First-principles data

## NaLiTlF5 in C2/c
r2SCAN results
nearest-neighbour Li–F distance: 1.85 Å
nearest-neighbour Tl–F distance: 2.15 Å
nearest-neighbour Na–F distance: 2.30 Å

## Cs2EuCl4 in I4/mmm
r²SCAN+rVV10 results
nearest-neighbour Eu–Cl distance: 2.77 Å
nearest-neighbour Cs–Cl distance: 3.36 Å

## C20H18F8I2N4O2 in P-1
r²SCAN+rVV10 results
nearest-neighbour H–N distance: 1.02 Å
nearest-neighbour C–H distance: 1.08 Å
nearest-neighbour C–O distance: 1.24 Å
nearest-neighbour C–N distance: 1.33 Å
nearest-neighbour C–F distance: 1.35 Å
C–C nearest-neighbor distance: 1.39 Å

## Au4Zn3 in Im-3m
r2SCAN results
nearest-neighbour Au–Zn distance: 2.68 Å

## Th4NpS10 in I4/m
r2SCAN results
nearest-neighbour Np–S distance: 2.84 Å
nearest-neighbour Th–S distance: 2.88 Å

## Sr2Ca3Mg3 in Immm
r2SCAN results
nearest-neighbour Ca–Mg distance: 3.37 Å
nearest-neighbour Sr–Mg distance: 3.54 Å

## MnRhSb6 in C2/m
r²SCAN+rVV10 results
nearest-neighbour Rh–Sb distance: 2.62 Å
nearest-neighbour Mn–Sb distance: 2.67 Å

## Y6Ag5Au in Cmmm
r2SCAN results
nearest-neighbour Y–Ag distance: 3.09 Å
nearest-neighbour Y–Au distance: 3.11 Å

## orthoferrite SmFeO3
r²SCAN+U results
nearest-neighbour Fe–O distance: 2.01 Å
nearest-neighbour Sm–O distance: 2.31 Å

## Mg14NiZn in P-6m2
r2SCAN results
nearest-neighbour Mg–Ni distance: 2.94 Å
Mg–Mg nearest-neighbor distance: 2.98 Å
nearest-neighbour Mg–Zn distance: 3.05 Å

## K7O2ICl2 in I4/mmm
r²SCAN+rVV10 results
nearest-neighbour K–O distance: 2.49 Å
nearest-neighbour K–Cl distance: 3.12 Å
nearest-neighbour K–I distance: 3.64 Å

## Y10RuZn3 in P63/mmc
r2SCAN results
nearest-neighbour Y–Ru distance: 2.75 Å
nearest-neighbour Y–Zn distance: 3.06 Å

## YRhGa2 in Cmcm
r2SCAN results
Ga–Ga nearest-neighbor distance: 2.59 Å
nearest-neighbour Rh–Ga distance: 2.60 Å
nearest-neighbour Y–Rh distance: 2.85 Å

## Tl2MnUSe4 in P2/m
r²SCAN+rVV10 results
nearest-neighbour Mn–Se distance: 2.74 Å
nearest-neighbour U–Se distance: 2.80 Å
nearest-neighbour Tl–Se distance: 3.26 Å

## K3Al4(PO4)2F9 in P21/m
r2SCAN results
nearest-neighbour P–O distance: 1.53 Å
nearest-neighbour Al–F distance: 1.77 Å
nearest-neighbour K–F distance: 2.65 Å

## TaCoRhZn in F-43m
r2SCAN results
nearest-neighbour Co–Zn distance: 2.62 Å
nearest-neighbour Ta–Rh distance: 2.62 Å

## Mg6RhZn in I4/mmm
r2SCAN results
nearest-neighbour Mg–Rh distance: 2.73 Å
nearest-neighbour Mg–Zn distance: 2.73 Å
Mg–Mg nearest-neighbor distance: 3.05 Å

## Au2Cl3 in Fdd2
r²SCAN+rVV10 results
nearest-neighbour Au–Cl distance: 2.33 Å

## K2CrS4 in Pnma
r²SCAN+rVV10 results
nearest-neighbour Cr–S distance: 2.06 Å
nearest-neighbour K–S distance: 3.10 Å

## RbAg(SeO4)2 in C2/m
r2SCAN results
nearest-neighbour Se–O distance: 1.61 Å
nearest-neighbour Ag–O distance: 2.01 Å
nearest-neighbour Rb–O distance: 2.90 Å

## Th2Tl in I4/mcm
r2SCAN results
Tl–Tl nearest-neighbor distance: 3.09 Å
nearest-neighbour Th–Tl distance: 3.34 Å

## Ti3Cu3C in Fd-3m
r2SCAN results
nearest-neighbour Ti–C distance: 2.12 Å
Cu–Cu nearest-neighbor distance: 2.43 Å

## LaPtZnGe2 in I-4m2
r2SCAN results
Ge–Ge nearest-neighbor distance: 2.53 Å
nearest-neighbour Pt–Ge distance: 2.54 Å
nearest-neighbour Zn–Ge distance: 2.54 Å
nearest-neighbour La–Ge distance: 3.27 Å

## Cr3GaC2 in P63/mmc
r2SCAN results
nearest-neighbour Cr–C distance: 1.97 Å
nearest-neighbour Cr–Ga distance: 2.71 Å